r2SCAN-D4/SMD//B3LYP-D4 run on the aqueous cleavage of the Si-N bond of Si(NH2)2(OH)-NH2 (a cluster model of silicon nitride) by H3PO4, 3 further explicit waters, etchant at 1 mol/L, associative path (remark: this method missed its lab check) finished: Gibbs energy of the reactant complex relative to the separated reactants (25 °C) = -23.1 kJ/mol, Gibbs energy of the first transition state relative to the separated reactants (Si-O forms and H transfer, 25 °C) = -5.1 kJ/mol, Gibbs energy of the first intermediate relative to the separated reactants (adduct, 25 °C) = -84.3 kJ/mol, Gibbs energy of the second intermediate relative to the separated reactants (adduct, 25 °C) = -84.6 kJ/mol, Gibbs energy of the second transition state relative to the separated reactants (Si-N breaks, 25 °C) = -40.8 kJ/mol, Gibbs energy of the product complex relative to the separated reactants (25 °C) = -91.5 kJ/mol
PBE0-D3(BJ)/SMD//B3LYP-D4 run on aqueous cleavage of the Si-O bond of SiF3-OB(OH)3⁻ (a cluster model of borosilicate glass) by water (helped by H3PO4), 3 further explicit waters, etchant at 1 mol/L, associative path (remark: this method missed its lab check) finished: Gibbs energy of the reactant complex relative to the separated reactants (25 °C) = -5.7 kJ/mol, Gibbs energy of the first transition state relative to the separated reactants (Si-O forms, 25 °C) = 19.7 kJ/mol, Gibbs energy of the first intermediate relative to the separated reactants (adduct, 25 °C) = 6.9 kJ/mol, Gibbs energy of the second transition state relative to the separated reactants (H transfer, 25 °C) = 17.5 kJ/mol, Gibbs energy of the second intermediate relative to the separated reactants (adduct, 25 °C) = -1.0 kJ/mol, Gibbs energy of the third transition state relative to the separated reactants (H transfer, 25 °C) = 5.7 kJ/mol
PBE0-D3(BJ)/SMD//B3LYP-D4 run on reaction in which HF2⁻, accompanied by NH4⁺, splits the Si–N bond of the silicon nitride model fragment Si(OH)3-NH2 in an aqueous medium, 3 further explicit waters, etchant at 1 mol/L, its parts already together, associative path (remark: this method missed its lab check) finished: Gibbs energy of the reactant complex relative to the separated reactants (25 °C) = -6.2 kJ/mol, Gibbs energy of the first transition state relative to the separated reactants (Si-F forms, 25 °C) = 18.6 kJ/mol, Gibbs energy of the intermediate relative to the separated reactants (adduct, 25 °C) = -32.0 kJ/mol, Gibbs energy of the second transition state relative to the separated reactants (Si-N breaks, 25 °C) = -15.3 kJ/mol, Gibbs energy of the product complex relative to the separated reactants (25 °C) = -50.5 kJ/mol
ωB97M-V/C-PCM//B3LYP-D4 run on Si–Si bond rupture in aqueous medium with HF as the etching species (silicon represented by the cluster SiH(SiH3)(OH)–SiH3), 3 further explicit waters, etchant at 1 mol/L, associative path (remark: this method missed its lab check) finished: Gibbs energy of the reactant complex relative to the separated reactants (25 °C) = 23.7 kJ/mol, Gibbs energy of the intermediate relative to the separated reactants (adduct, 25 °C) = 69.2 kJ/mol, Gibbs energy of the second transition state relative to the separated reactants (Si-Si breaks and 2 H transfers, 25 °C) = 96.1 kJ/mol, Gibbs energy of the product complex relative to the separated reactants (25 °C) = -96.9 kJ/mol